With PBE0-D3(BJ) on r2SCAN+rVV10 geometries, we obtain for the reaction Si-O + HF → Si-F + H-O of one molecule with one Si-O bond in compacted amorphous SiO$_{2}$ (at one 1.65 Å bond picked for a low transition state, with the attacked Si bonded to 4 O, and the leaving O to 2 Si at an angle of 124° to the bond) (remark: the glass is a bond-switching model) a calculated supercell bandgap at the Γ point prior to insertion of the molecule of 8.19 eV, a calculated Γ–Γ gap of the periodic cell at the reactant-complex geometry of 7.93 eV, a calculated E$_{g}$(Γ) at the transition state of 8.21 eV and a calculated E$_{g}$ (supercell, Γ, product state) of 8.07 eV.